Crystal; Symmetry; System; Method; Remark; Relaxed W_sep (total for the two surfaces) [J m⁻²]
iridium; Fm-3m, #225; decohesion at a (111) layer of sulfur atoms substituting for iridium, 3.91 S atoms/nm² (1 per 4 primitive surface cells), charge-neutral supercell, cleaved between atomic layers 2.22 Å apart; RPBE on rescaled r²SCAN geometries; not checked against measurements; 2.71